Calculated properties

| compound | symmetry | system | method | result |
|---|---|---|---|---|
| tetragonal Nb5Ta2 (110) | No. 139 | 11.6 Å film | PBEsol | density of states within about 0.2 eV of the Fermi level 1.394 states/eV per atom |
| hexagonal GaGe2Hf3Ir3 | No. 189 | - | HSE06 | density of states within about 0.2 eV of the Fermi level 0.279 states/eV per atom |
| Ni3Ge2 | R-3m | (10-11) surface, 8.3 Å film | HISS | density of states within about 0.2 eV of the Fermi level 0.357 states/eV per atom |
| tetragonal CoCuTi2 (110) | No. 99 | 6.4 Å film | PBEsol | density of states within about 0.2 eV of the Fermi level 1.089 states/eV per atom; largest spin moment on one atom 0.000 μB |